Calculated properties

In experiments on Nb2Ca2O7 (phase not stated), the band gap is 4.3 eV (powder). With HSE06, we obtain for layered perovskite Nb2Ca2O7 (P2_1) a calculated band gap E_g of 4.70 eV.
Calculations on In7Sc24TlS48 (R3) with r2SCANh yield a calculated band gap E_g of 1.95 eV.
Measurements on Li2SiO3 (Cmc21) find a density of 2.52 g/cm³ (298 K). Calculations on Li2SiO3 (Cmc21) with r2SCAN yield a crystal density of 2.55 g/cm³, a formation energy with respect to competing phases of -42 meV per atom and a cohesive energy (E_coh) of 5.46 eV atom⁻¹.
Calculations on YKGeS4(001) (P2_1) with RPBE (remark: relaxed again to a volume 10% larger than its try's) yield an adsorption energy of atomic carbon at the GGA-RPBE level of 4.74 eV.
With r2SCAN, we obtain for SnSb2Te3 (P3m1) (elements: metals) a formation energy E_f of the most favorable swap defect between two different elements of 0.11 eV.
Calculations on AlFe2B2(111) (Cmmm) with RPBE yield an adsorption energy of atomic oxygen at the GGA-RPBE level of -0.772 eV.
With r2SCAN, we obtain for Cu3YLa (Cmcm) a magnetization M of 0.00 Bohr magnetons per atom.
Calculations on GaAg6Mg3 (P4mm) with r2SCAN yield an atomic volume of 17.6 Å³/atom.